Computed values

Q: What does r2SCAN give for Ba4PdGa3 (Pmm2)?
A: The average Bader volume per Ba atom is 33.4 Å^3, the average Bader volume per Pd atom is 35.2 Å^3 and the average Bader volume per Ga atom is 34.5 Å^3.

Q: What does HSE06 give for Co2(SeO3)F2 (Pnma)?
A: The computed E_g^dir is 4.89 eV.

Q: What does r2SCAN give for TlUVO6 (C2)?
A: The n(U 5f) per atom summed over filled states is 2.6, the occupied U 5f band center relative to the valence band maximum is -1.83 eV, the n(V 3d) per atom summed over filled states is 2.9, the occupied V 3d band center relative to the valence band maximum is -3.37 eV, the n(O 2p) per atom summed over filled states is 4.6 and the occupied O 2p band center relative to the valence band maximum is -2.41 eV.

Q: What does r2SCAN+U shifted to the HSE06 gap give for Ag2VF6 (P21/c)?
A: The n (E ∥ b, λ = 589 nm) is 1.74, the n (λ = 589 nm, E at 62° to a) is 1.75 and the refractive index (589 nm, 22° from c) is 1.83.

Q: What does r2SCAN+rVV10 give for SbTeAt (C2/m)?
A: The electron effective mass along b is 0.15 m0, the m_e* (9° from c*) is 0.18 m0 and the electron m* at 9° relative to the a axis is 1.0 m0.

Q: What does r2SCAN give for SrSc4Au5 (P4/mmm)?
A: The reflectance trough wavelength is 500 nm and the R_min at the reflectivity dip is 31 %.

Task: estimate the r2SCAN result for BaIrAgGe (P4/nmm).
Answer: bare Drude plasma energy 3.47 eV, smallest principal Drude plasma energy ħω_p 2.32 eV, lowest-energy plasmon 10.06 eV, −Re(ε)/Im(ε) at a wavelength of 633 nm 0.09, total solar absorptance of an opaque surface 53 % and visible light transmittance of a 10 nm film 39 %

Q: What does r2SCAN+U+rVV10 shifted to the HSE06 gap give for Cr(NH3)2HP2O7·3H2O (P-1)?
A: The n(589 nm) at 43° from the b axis is 1.57, the n (λ = 589 nm, E at 21° to a) is 1.58 and the refractive index (589 nm, 31° from c) is 1.59.